formula  space group  system  theory  result
Ba₂AsI  R3̄m  -  hybrid DFT (HSE06)  theoretical direct gap Eg^dir 1.81 eV
UGa₂O₆  Cm  -  r²SCAN+rVV10  magnetic moment 0.00 Bohr magnetons per atom
HO–Si(NH)–S–Si–Cl dimers at +2% strain  -  -  DFT-PBE  destabilization energy from strain and crowding 1.23 eV per dimer
SnLa₄  I4/m  (100) slab  r²SCAN+rVV10  WF 2.72 eV